r2SCAN+rVV10//rev-vdW-DF2 run on NiCl2(ad) + Al(N(CH3)2)3(ad) → NiCl(ad) + Al(N(CH3)2)3Cl(ad) on Ni2Al3(10-11) (Al-terminated) (remark: the same calculation in rev-vdW-DF2 missed its lab check) finished: activation barrier from the separately adsorbed reactants = 1.26 eV
optB88-vdW//rev-vdW-DF2 run on the reaction AlH(CH3)2* + RuCl4* → AlH(CH3)2Cl* + RuCl3* on Al/Ru-terminated RuAl(110) (remark: the same calculation in rev-vdW-DF2 missed its lab check; close to its periodic image, so may depend on the cell's size; the barrier may be too low, as DFT didn't follow the whole path) finished: activation barrier from the separately adsorbed reactants = 0.87 eV